DFT results

crystal; space group; case; theory; result
Pd2TaP2; #164; on the lattice of ZrPd2P2; HISS; mean density of states in a window of roughly ±0.2 eV centred on EF 0.346 states/eV per atom
rock-salt InAs; Fm-3m; -4.5% uniaxial strain along [110], other dimensions held; LDA; "mean density of states in a window of roughly ±0.2 eV centred on EF 0.541 states/eV per atom; average vF 8.636 10⁵ m/s"
Pt2ScYMg; #119; -; mBEEF; mean density of states in a window of roughly ±0.2 eV centred on EF 0.679 states/eV per atom
TiMoReS6; Cm; -; HISS; mean density of states in a window of roughly ±0.2 eV centred on EF 0.100 states/eV per atom